Calculated properties

crystal  system  method  remark  E_f (q = +1) [eV]  E_f (q = -1) [eV]
substitutional N at the O site in low-density amorphous InGaZnO4 (ρ = 5.53 g/cm³)  for EF at the conduction band minimum and ½N2 and ½O2 reservoirs, at the oxygen site formerly bound to zinc at 1.84 and 1.87 Å and indium at 2.11 Å  HISS  a learned potential made the glass; not checked against measurements, and a related check on crystals missed; one site in one model; may include the glass's own relaxation  5.69  3.50